First-principles data

MnFe4Pt2Ni3 (P4mm) was studied in PET-OMat-S (machine-learned potential), where its incompressibility equals 183 GPa.

rock-salt GaAs (Fm-3m) was studied in LDA, where its incompressibility equals 88 GPa. Experiment gives GaAs (F-43m) a bulk modulus of 75.5 GPa (300 K, adiabatic).